Compound  Space group  Case  Theory  Remark  Formation energy [eV per atom]
FrLiHgSe2  I-4m2  -  PET-MAD-S 1.6 (machine-learned potential)  -  -1.02
CrAs2  Pa-3  -  OFR2  -  -0.01
intermetallic CoPd2Ni9  No. 123  -  MACE-MPA-0 (machine-learned potential)  -  0.02
In4Pd2GaAl  P-6m2  -  HSE06 hybrid DFT  doubtful: it includes the strain energy of another functional's geometry  -0.28
CeHI2  No. 194  -  r²SCAN-L  doubtful: it includes the strain energy of another functional's geometry  -1.49
CuMgAlSe3 (copper magnesium aluminum selenide)  No. 8  -  RPA@r²SCAN  -  -1.04
intermetallic La2Pt4GaAl3  No. 115  -  r2SCAN meta-GGA  -  -1.17
Cu5Co7  P3m1  -  optB86b-vdW  doubtful: it includes the strain energy of another functional's geometry  0.08
intermetallic IrPt4  No. 71  -  r2SCAN meta-GGA  doubtful: it includes the strain energy of another functional's geometry  0.06
Sc4PSeS2  Imma  Imma order with 62% unlike pairs  PET-OMat-S (machine-learned potential)  -  -1.73
SeOH2  No. 29  -  rev-vdW-DF2  -  -0.40
Ba2FeH6 (barium iron hydride)  No. 225  -  optPBE-vdW  doubtful: it includes the strain energy of another functional's geometry  -0.51
intermetallic Ru4CoCu3Al8  No. 38  -  r2SCAN meta-GGA  -  -0.58
Hf4BC3  No. 221  -  r2SCAN meta-GGA  -  -0.98
intermetallic FeCo3Ni  No. 11  -  r2SCAN meta-GGA  -  -0.03
Bi2Sb2STe5  P2/m  -  DFT-LDA  doubtful: it includes the strain energy of another functional's geometry  -0.17
intermetallic La2Li3AlSn4  No. 115  -  SCAN+rVV10  doubtful: it includes the strain energy of another functional's geometry  -0.69
Ba5Sb2OSe  No. 123  -  DFT-LDA  doubtful: it includes the strain energy of another functional's geometry  -1.65
intermetallic YNi2Zn  No. 51  -  OFR2  doubtful: it includes the strain energy of another functional's geometry  -0.42
K2ScTlF6  R3  -  BLYP  doubtful: it includes the strain energy of another functional's geometry  -3.43
Ge2C3  No. 44  -  r²SCAN-L  doubtful: it includes the strain energy of another functional's geometry  0.75
intermetallic AuCu6In  No. 187  -  r2SCAN meta-GGA  -  -0.02
LaCo4Si (lanthanum cobalt silicide)  No. 65  -  r2SCAN meta-GGA  doubtful: it includes the strain energy of another functional's geometry  -0.14
BaCaMn4As4  Pm  -  r2SCAN meta-GGA  not the ground state; doubtful  -0.72
Co3NiS6 (cobalt nickel sulfide)  No. 148  -  r2SCAN meta-GGA  -  -0.46
intermetallic VCr5Sn2  No. 115  -  TM  doubtful: it includes the strain energy of another functional's geometry  0.11
Cu2ZnVS4 (copper zinc vanadium sulfide)  No. 121  -  r2SCAN meta-GGA  -  -0.75
Pt7GeSi6  No. 123  -  r2SCAN meta-GGA  doubtful: it includes the strain energy of another functional's geometry  -0.15
Co2Ag3Cu3  Amm2  -  SCAN+rVV10  doubtful: it includes the strain energy of another functional's geometry  0.24
Ca3Cd4In2  C2/m  -  r2SCAN meta-GGA  -  -0.45
CdHgSTe  P3m1  -  PET-MAD-S 1.6 (machine-learned potential)  -  -0.44
Ba4Bi2S  I4/mmm  -  r2SCAN meta-GGA  -  -1.45